Calculated properties

r2SCAN meta-GGA gives Bᵢ migration in TiSi₂ [Fddd, orthorhombic] (highest-lying saddle configuration for diffusion in 3D, boron neighboured by 4 Si and 1 Ti, host silicon dislodged from lattice sites) a nearest B–Si separation of 1.91 Å, a nearest B–Ti separation of 2.12 Å, an off-center displacement of B from the vacancy at the nearest ideal Si site of 1.15 Å and a boron hopping distance of 2.42 Å.